Calculated properties

Calculations on thermal atomic layer deposition of Rh on Rh(111) from Rh(acac)(CO)2 and NH3, with the metal precursor dosed first (doses: 10 Pa for 2 s then 100 Pa for 10 s, with 5 s purges, acac: acetylacetonate) with a mean-field microkinetic model on RPBE//rev-vdW-DF2 (worse than guessing on published processes) (remark: this model missed its lab check; the model has no sink for the precursor's carbon, so any that stays limits growth; saturation is unsure, as dense layers rebuild the surface; no growth of Rh, with solid C favoured; that may be false, as this functional puts deposition too far uphill) yield a net Rh growth per cycle (200 °C) of 0.00 atoms/nm², a net Rh growth per cycle (300 °C) of 0.00 atoms/nm² and a net Rh growth per cycle (400 °C) of 0.00 atoms/nm².
With a mean-field microkinetic model on optB88-vdW//rev-vdW-DF2 (worse than guessing on published processes), we obtain for plasma-free, thermal ALD of MnP-type RhSi on its own Si-terminated (011) face (indexed with b < a < c), dosing RhF6 before SiH2Cl2 (doses: 10 Pa for 2 s then 100 Pa for 10 s, with 5 s purges) (remark: this model missed its lab check; some by-products' volatility is assumed; saturation is unsure, as dense layers rebuild the surface; self-limited growth; the amount may depend on the film's assumed reach; the cycles swing, perhaps falsely, and their mean is taken) a net Rh growth per cycle (400 °C) of 3.1 atoms/nm² and a net Si growth per cycle (400 °C) of 2.6 atoms/nm².